Computed values

With r²SCAN, we obtain for Ga₂La₆Pt (P-62m) a Pt-site Vzz of 1.45 ×10²¹ V/m² and an EFG asymmetry (Pt) of 0.00. Calculations on B₄C(010) on CaBr₂(010) with r2SCAN+rVV10 yield a work of separation of 0.21 J m⁻², a shortest nearest-neighbour distance across the interface of 2.25 Å and an interfacial dipole energy of -0.32 eV. With r2SCAN + SOC, we obtain for AlFePt₂ (I4/mmm) a Pt orbital magnetic moment (spin quantization axis along c) of 0.037 μ_B, a Fe orbital magnetic moment (spin quantization axis along c) of 0.052 μ_B, an Al orbital magnetic moment (spin quantization axis along c) of -0.001 μ_B, an orbital magnetic moment of iron with spins along the a axis of 0.032 μ_B and an orbital magnetic moment of aluminum with spins along the a axis of -0.002 μ_B. With r²SCAN, we obtain for YIrAs (P-62m) an Ir-site Vzz of -6.59 ×10²¹ V/m², an EFG asymmetry (Ir) of 0.12, an Ir quadrupolar coupling constant CQ (absolute value) of 130 MHz and a highest pure quadrupole resonance frequency of iridium of 65.2 MHz. With r²SCAN, we obtain for Ca₆MgRh₂ (Immm) a Drude plasma energy ħΩ_p of 1.90 eV, a Fermi-surface rms average of vF of 2.75 ×10⁵ m/s, a resistivity–mean free path product (ρλ) of 40.5 ×10⁻¹⁶ Ω m², a lowest plasma frequency ωp of 1.72 eV, an ωp,max of 2.05 eV and a product of resistivity and electron mean free path along the most favourable axis of 34.5 ×10⁻¹⁶ Ω m². With r2SCAN + SOC, we obtain for BaRh2Si9 (C2/c) (remark: The undoped crystal's own electrons and holes change the coefficient by 10 μV/K or more up to 10¹⁹ per cm³ at 300 K, up to 10²⁰ at 600 K and up to 10²⁰ at 900 K, and the second set's often at heavier doping and lower temperature too. Those values hang on the gap, and on giving electrons and holes the same relaxation time. HSE06 gives these bands a gap of 0.33 eV) a thermoelectric power of the undoped crystal along its least conducting principal axis at 600 K of 9 μV K⁻¹ and a thermoelectric power of the undoped crystal along its least conducting principal axis at 900 K of -18 μV K⁻¹. Calculations on Cu₃F₈Na (C2/m) with r²SCAN yield an avg. Bader charge (Na) of 0.91 e, an avg. Bader charge (Cu) of 1.56 e and an avg. Bader charge (F) of -0.70 e. With r²SCAN, we obtain for the Mössbauer signal from 193Ir nuclei in In₄Ir₂Mg (R-3m) a Mössbauer quadrupole splitting of iridium of 0.33 mm/s, an Ir-site Vzz of 2.15 ×10²¹ V/m² and an EFG asymmetry (Ir) of 0.00. Calculations on AgCdCuSe₄Sn (I-4) with HSE06 + SOC yield an intrinsic Seebeck coefficient at 300 K with DOS scattering of -943 μV K⁻¹, an intrinsic Seebeck coefficient at 600 K with DOS scattering of -465 μV K⁻¹ and an intrinsic Seebeck coefficient at 900 K with DOS scattering of -300 μV K⁻¹. Calculations on Hᵢ–Ca(La) in rhombohedral LAO with r²SCAN yield an E(2-/0) - E_VBM of 3.73 eV. With r²SCAN, we obtain for calcium silicon nitride (CaSiN₂) (I-42d) a polaron mass for electrons of 2.9 m₀. With r²SCAN, we obtain for the 193Ir Mössbauer spectrum of La4IrIn (C2/c) a Mössbauer quadrupole splitting of iridium of 6.30 mm/s, an Ir-site Vzz of 40.5 ×10²¹ V/m² and an EFG asymmetry (Ir) of 0.24. Calculations on the Mössbauer signal from 197Au nuclei in Ag₄AuY₅ (P4/mmm) with r²SCAN yield a Mössbauer quadrupole splitting of gold of -0.44 mm/s, an Au-site Vzz of -4.17 ×10²¹ V/m² and an EFG asymmetry (Au) of 0.00. Calculations on Cu2CdGeSe3S (Cm) with r²SCAN yield an RMS atomic displacement (S, a axis, 298 K) of 0.098 Å, a √⟨u_b²⟩ of S at 298 K of 0.106 Å and a S c-axis RMS displacement at 298 K of 0.094 Å. Calculations on hole carriers in Hg₄Te₅Zn (R3m) with r2SCAN + SOC (remark: The undoped crystal's own electrons and holes change the coefficient by 10 μV/K or more up to 10¹⁹ per cm³ at 300 K, up to 10¹⁹ at 600 K and up to 10²⁰ at 900 K, and the second set's often at heavier doping and lower temperature too. Those values, of which some even have their sign reversed, hang on the overlap, and on giving electrons and holes the same relaxation time. r2SCAN can close a real gap) yield a (PF/τ)_max (300 K) of 2.4 ×10¹⁰ W/(m K² s), a (PF/τ)_max (600 K) of 8.8 ×10¹⁰ W/(m K² s) and a (PF/τ)_max (900 K) of 19 ×10¹⁰ W/(m K² s). With r²SCAN, we obtain for AuMg₄Pt₃ (R-3m) an Au-site Vzz of 0.86 ×10²¹ V/m², an EFG asymmetry (Au) of 0.00, an Au quadrupolar coupling constant CQ (absolute value) of 11.4 MHz and a highest pure quadrupole resonance frequency of gold of 5.70 MHz. With r²SCAN, we obtain for V(O)–V(O) in monoclinic gallium(III) oxide an E_bind for V(O)⁰ + V(O)²⁺ ⇌ (V(O)-V(O))²⁺ (energy released on pairing) of 0.55 eV and an E_bind for V(O)⁰ + V(O)⁰ ⇌ (V(O)-V(O))⁰ (energy released on pairing) of 0.14 eV. With r2SCAN+rVV10, we obtain for GaLaSe₂ (Pm) an rms atomic displacement of lanthanum per Cartesian direction at 298 K of 0.078 Å, an rms atomic displacement of gallium per Cartesian direction at 298 K of 0.106 Å and an rms atomic displacement of selenium per Cartesian direction at 298 K of 0.086 Å. With r2SCAN+rVV10, we obtain for Cs2AuHCl6 (I4/mmm) an Au quadrupolar coupling constant CQ (absolute value) of 19.6 MHz and a highest pure quadrupole resonance frequency of gold of 9.79 MHz. With r²SCAN, we obtain for CsMnN₂ (Cmce) a Neel temperature of 215 K and a fastest spin-wave speed of 96 km s⁻¹. Calculations on Fe₄Hf₅Ti (P4/mmm) with r²SCAN yield a DOS at the Fermi level of 0.39 per eV per atom. Calculations on MgMo2O7 (P21/c) (at 300 K) with r²SCAN yield a phonon frequency below which 50% of the heat is carried of 51 1/cm and a phonon frequency below which 90% of the heat is carried of 271 1/cm. Calculations on AuNbPd (I4mm) with r²SCAN yield an Au-site Vzz of -2.86 ×10²¹ V/m², an EFG asymmetry (Au) of 0.00, an Au quadrupolar coupling constant CQ (absolute value) of 37.8 MHz and a highest pure quadrupole resonance frequency of gold of 18.9 MHz. Calculations on the Sc(Hf) defect in Al₂Ca₂Hf₂O₉ (Pbcn) (at the allowed chemical potentials that minimize its formation energy) with r2SCAN with HSE06 band edges yield a defect formation enthalpy with the Fermi energy at midgap of -0.67 eV. Calculations on Fr₂MnO₄Rb (Imm2) with r2SCAN + SOC yield an orbital magnetic moment of manganese with spins along [1 0 −0.09] of -0.022 μ_B. Calculations on AlBa₄Ga₄ (P4₂/n) with r²SCAN yield a (ρλ)_max (worst transport axis) of 405 ×10⁻¹⁶ Ω m². Calculations on Ga₅HfPt (P4/mmm) with r²SCAN yield a Pt-site Vzz of 3.67 ×10²¹ V/m² and an EFG asymmetry (Pt) of 0.00. With r2SCAN with hybrid band edges, we obtain for amorphous TiO2 on monolayer MoTe2 (remark: a learned potential made the glass; this method failed its lab check) a conduction band offset (TiO₂ relative to MoTe₂) of -0.154 eV. Calculations on NiTi₂V₂ (I4/mmm) with r²SCAN yield a logarithmic volume derivative of the magnetic moment of 16.1 and a bulk modulus of 113 GPa. With r2SCAN with HSE06 band edges, we obtain for a CuTe contact on SiGe(100) (remark: this method failed its lab check) an electron barrier height of 0.30 eV and a hole barrier height of 0.74 eV. With r2SCAN+rVV10 with HSE06 band edges, we obtain for 1L-PbI₂/1L-SnS a conduction-band offset (PbI₂ minus SnS) of -1.375 eV. Calculations on InO₈RbSe₂ (R-3) (temp. 300 K) with r²SCAN yield a 100 × τ_4ph⁻¹/τ_total⁻¹ for heat-carrying modes of 15 and a percentage contribution of tunneling to thermal conductivity of 19.